| Compound | Symmetry | Functional | Remark | ΔEf [eV per atom] |
|---|---|---|---|---|
| In5GaAs2P4 | C2 | PET-OMAD-S (machine-learned potential) | - | -0.22 |
| Be3Fe | P4/mmm, tetragonal | rVV10 | not the ground state | -0.17 |
| Ta2TiIr | Fm-3m | RPA@r2SCAN | - | -0.34 |
| Co4RhV | F-43m, cubic | DFT-PBEsol | doubtful | -0.04 |
| BeZnPb2SbPAs2 | P1 | PET-MAD-S 1.6 (machine-learned potential) | - | -0.07 |
| Al2In3N2As3 | R3m, rhombohedral | TM | doubtful: it includes the strain energy of another functional's geometry | -0.12 |
| W5Ru3 | P4/mmm | DFT-r2SCAN | - | 0.29 |
| Ir10MoTa | C2/m, monoclinic | DFT-PBEsol | - | -0.31 |
| BaCaAs2 | P-6m2 | DFT (LDA) | - | -1.12 |
| HgMnSeTe | Cm, monoclinic | WC | doubtful: it includes the strain energy of another functional's geometry | -0.13 |
| OsNaKO4 | I-4, tetragonal | optPBE-vdW | - | -1.50 |
| HgBa2P2 | I4/mmm, tetragonal | DFT-HSE06 | - | -0.94 |
| Ni2InSb | P-6m2 | PET-OMat-S (machine-learned potential) | - | -0.19 |
| Pt2NbTaS6Se2 | Cm, monoclinic | DFT (LDA) | doubtful: it includes the strain energy of another functional's geometry | -0.70 |
| In3TlBr4 | Cmmm, orthorhombic | DFT-PBEsol | - | -0.73 |
| Sr4RuN4 | C2/c | MS0 | doubtful: it includes the strain energy of another functional's geometry | -0.45 |
| MgZrRu4 | F-43m | DFT-PBEsol | - | -0.11 |
| SrBa3 | Fm-3m, cubic | AM05 | - | 0.00 |
| PdAuSb | P2_13, cubic | BLYP | doubtful: it includes the strain energy of another functional's geometry | -0.12 |
| LaCo2SnSi | I4mm | DFT (LDA) | doubtful: it includes the strain energy of another functional's geometry | -0.58 |
| Cs5F4Cl | C2/m | DFT (LDA) | - | -2.96 |
| SnVS2Se2 | P-3m1, trigonal | BEEF-vdW | - | -0.52 |
| In3AlN2As2 | R3m | optB88-vdW | doubtful: it includes the strain energy of another functional's geometry | -0.04 |
| PtPd2Ta | P4/mmm, tetragonal | revTPSS | - | -0.42 |